[r2SCAN+rVV10] bare (0001) face of ruthenium, RuO4 adsorbed on a full inhibitor layer of (dimethylamino)dimethyl(octyl)silane (bound by SiMe2(nOct)(NMe2) → SiC12H28N* + ½ H2; 1.9 per nm²), 1.57 nm² supercell (remark: the adsorbed precursor is ionized, so this holds only at about one per cell; the inhibitors move aside, over an unknown barrier): shortest O–H distance between the molecule and an inhibitor (O in the molecule, H in the inhibitor) = 2.22 Å, height of the precursor Ru atom above the topmost heavy atom of the undisturbed layer = -4.2 Å, total Bader charge of the adsorbed molecule = -0.73 e